DFT results

At the BEEF-vdW + harmonic transition-state theory on rescaled rev-vdW-DF2 geometries and vibrations level, N out-diffusion at the Mo(111) surface (least tightly bound of 5 adsorbed N per cell (9.7 per nm²), returning to its most stable surface site from its most stable site up to 2.15 Å below, with the others kept on the surface) (remark: not checked against measurements; the layer reconstructs the surface, and other reconstructions may be lower; metastable, as a structure with one of the layer's atoms under the surface lies lower; a whole plane shifted sideways, so it may depend on the slab's size; rough, as the saddle is mainly a motion of other atoms; the saddle leads to a state with another adatom moved) shows a common logarithm of the first-order rate constant (s⁻¹) at 200 °C of 1.1, a common logarithm of the first-order rate constant (s⁻¹) at 300 °C of 3.2 and a common logarithm of the first-order rate constant (s⁻¹) at 400 °C of 4.7.